Calculated properties

rhombohedral ScInN<sub>2</sub> (R-3m), -1.5% uniaxial strain along [0001]; optB88-vdW; strain energy E<sub>s</sub> 2.636 meV/atom; uniaxial stress (tension positive) -4.544 GPa
CuAu-I-type Ga<sub>2</sub>AsSb, -0.5% uniaxial strain along [001]; DFT-PBEsol; strain energy E<sub>s</sub> 0.127 meV/atom; uniaxial stress (tension positive) -0.333 GPa
Dion–Jacobson layered perovskite CsLaNb<sub>2</sub>O<sub>7</sub>, -2% uniaxial strain along [100]; PET-MAD-S 1.6 (machine-learned potential); strain energy E<sub>s</sub> 4.451 meV/atom; uniaxial stress (tension positive) -4.200 GPa
monoclinic Sn<sub>3</sub>Ge<sub>8</sub>Si<sub>3</sub> (Cm), +0.75% uniaxial strain along [001]; GFN1-xTB (tight binding); strain energy E<sub>s</sub> 0.340 meV/atom; uniaxial stress (tension positive) 0.471 GPa
Co2NiIn (I4/mmm), +2.4% biaxial strain in the (001) plane; PET-OMat-S (machine-learned potential); strain energy E<sub>s</sub> 6.526 meV/atom; avg. in-plane stress (+ = tension) 3.016 GPa
monoclinic Tl<sub>2</sub>BiSbS<sub>4</sub> (C2/m), +1.5% shear strain between [100] and [010]; PET-OMAD-S (machine-learned potential); strain energy E<sub>s</sub> 0.636 meV/atom; shear stress component 0.530 GPa
trigonal Se, -2.4% biaxial strain in the (10-10) plane; PBE+D3(BJ); strain energy E<sub>s</sub> 5.874 meV/atom; avg. in-plane stress (+ = tension) -1.541 GPa
orthorhombic Sr<sub>2</sub>ZnBi<sub>2</sub> (Ibam), +2.4% uniaxial strain along [001]; PBE+D3; strain energy E<sub>s</sub> 2.939 meV/atom; uniaxial stress (tension positive) 1.108 GPa
Li8GeO6 (P63cm), +1% uniaxial strain along [1-100]; PET-OMat-S (machine-learned potential); strain energy E<sub>s</sub> 0.348 meV/atom; uniaxial stress (tension positive) 1.156 GPa
ZrTi3O8 (P-4m2), -2.4% biaxial strain in the (001) plane; DFT-PBE; strain energy E<sub>s</sub> 11.77 meV/atom; avg. in-plane stress (+ = tension) -6.123 GPa
tetragonal ScHfCu<sub>2</sub> (P4/mmm), +1% uniaxial strain along [100]; MACE-MPA-0 (machine-learned potential); strain energy E<sub>s</sub> 0.483 meV/atom; uniaxial stress (tension positive) 0.901 GPa
orthorhombic PtSi (Pnma), -3.6% biaxial strain in the (001) plane; SevenNet-l3i5 (machine-learned potential); strain energy E<sub>s</sub> 20.13 meV/atom; avg. in-plane stress (+ = tension) -6.070 GPa
orthorhombic Ge<sub>3</sub>Si<sub>5</sub> (Pmm2), +2% biaxial strain in the (001) plane; DFT (r2SCAN); strain energy E<sub>s</sub> 8.586 meV/atom; avg. in-plane stress (+ = tension) 3.188 GPa
cubic Pb<sub>4</sub>SeS<sub>3</sub> (Pm-3m), -1.2% biaxial strain in the (001) plane; PET-OMat-S (machine-learned potential); strain energy E<sub>s</sub> 3.367 meV/atom; avg. in-plane stress (+ = tension) -1.657 GPa
monoclinic Ga<sub>3</sub>AlO<sub>6</sub> (Cm), -1.5% biaxial strain in the (010) plane; GFN1-xTB (tight binding); strain energy E<sub>s</sub> 3.970 meV/atom; avg. in-plane stress (+ = tension) -3.910 GPa
tetragonal Ga<sub>4</sub>AlN<sub>5</sub> (I-4m2), +1.5% biaxial strain in the (100) plane, other dimensions held; GFN1-xTB (tight binding); strain energy E<sub>s</sub> 4.092 meV/atom; avg. in-plane stress (+ = tension) 3.273 GPa
A15 Ta<sub>3</sub>Au, +1.5% biaxial strain in the (001) plane; EAM (force field); strain energy E<sub>s</sub> 8.028 meV/atom; avg. in-plane stress (+ = tension) 4.466 GPa
monoclinic Cd<sub>5</sub>HgS<sub>3</sub>Se<sub>3</sub> (Cm), +1% biaxial strain in the (001) plane; MACE-MPA-0 (machine-learned potential); strain energy E<sub>s</sub> 0.929 meV/atom; avg. in-plane stress (+ = tension) 0.523 GPa
rhombohedral ZrTi<sub>4</sub>N<sub>5</sub> (R-3m), +0.8% biaxial strain in the (10-10) plane; PET-OMat-S (machine-learned potential); strain energy E<sub>s</sub> 1.930 meV/atom; avg. in-plane stress (+ = tension) 3.811 GPa
monoclinic Hf<sub>2</sub>TiVN<sub>4</sub> (P2/m), -0.8% biaxial strain in the (001) plane; MACE-MPA-0 (machine-learned potential); strain energy E<sub>s</sub> 1.641 meV/atom; avg. in-plane stress (+ = tension) -3.155 GPa
hexagonal Rh<sub>5</sub>B<sub>4</sub> (P6<sub>3</sub>/mmc), -1% uniaxial strain along [11-20]; DFT-PBEsol; strain energy E<sub>s</sub> 0.678 meV/atom; uniaxial stress (tension positive) -1.913 GPa
rhombohedral C (R-3m), +2.4% biaxial strain in the (0001) plane; rev-vdW-DF2; strain energy E<sub>s</sub> 36.55 meV/atom; avg. in-plane stress (+ = tension) 25.70 GPa
CuAu-type InGaAs<sub>2</sub>, +1.6% biaxial strain in the (001) plane; CHGNet 0.3.0 (machine-learned potential); strain energy E<sub>s</sub> 1.073 meV/atom; avg. in-plane stress (+ = tension) 0.362 GPa
AgCuO2 (C2/m), -3% biaxial strain in the (001) plane; PET-OMAD-S (machine-learned potential); strain energy E<sub>s</sub> 9.096 meV/atom; avg. in-plane stress (+ = tension) -3.842 GPa
monoclinic InGa<sub>5</sub>P<sub>3</sub>As<sub>3</sub> (Pm), +3% uniaxial strain along [001], other dimensions held; MACE-MPA-0+D3(BJ) (machine-learned potential); strain energy E<sub>s</sub> 8.028 meV/atom; uniaxial stress (tension positive) 3.730 GPa
orthorhombic VNbO<sub>4</sub> (Cmmm), -1% biaxial strain in the (100) plane; MACE-MPA-0 (machine-learned potential); strain energy E<sub>s</sub> 2.928 meV/atom; avg. in-plane stress (+ = tension) -4.109 GPa
monoclinic Al2 Ga1 In1 N4 (Cm), -2% biaxial strain in the (001) plane; SevenNet-0 (machine-learned potential); strain energy E<sub>s</sub> 9.539 meV/atom; avg. in-plane stress (+ = tension) -6.392 GPa
orthorhombic MgSiAs<sub>2</sub>O<sub>8</sub> (Amm2), -2% uniaxial strain along [010]; DFT-PBEsol; strain energy E<sub>s</sub> 4.194 meV/atom; uniaxial stress (tension positive) -5.747 GPa
AuCrTe2 (P-3m1), -1% biaxial strain in the (11-20) plane; PET-OMat-S (machine-learned potential); strain energy E<sub>s</sub> 1.004 meV/atom; avg. in-plane stress (+ = tension) -0.678 GPa
CdMnSe2 (Pm), +1% biaxial strain in the (100) plane; PET-OMat-S (machine-learned potential); strain energy E<sub>s</sub> 1.304 meV/atom; avg. in-plane stress (+ = tension) 0.743 GPa
orthorhombic Bi<sub>2</sub>Se<sub>3</sub> (Pnma), -4.5% biaxial strain in the (010) plane, other dimensions held; GFN1-xTB (tight binding); strain energy E<sub>s</sub> 58.93 meV/atom; avg. in-plane stress (+ = tension) -9.396 GPa
high quartz (SiO<sub>2</sub>), -1.5% biaxial strain in the (11-20) plane; PBE+D3(BJ); strain energy E<sub>s</sub> 3.517 meV/atom; avg. in-plane stress (+ = tension) -2.728 GPa